Calculations on an O atom (bonded to 3 In and 1 Zn; 3.40 Å from the defect) at an O vacancy (charge 0; the missing O was bonded to 3 In and 1 Ga; nearest metals In at 1.7 Å, Ga at 1.8 Å, In at 2.4 Å, In at 2.6 Å and Zn at 3.3 Å) in amorphous InGaZnO4 of low density (5.53 g/cm³) with DFT-r2SCAN (remark: such values missed their lab check; a learned potential made the glass) yield a NQCC C_Q for ¹⁷O of -1.47 MHz and an asymmetry parameter of the nuclear quadrupole interaction of 0.70.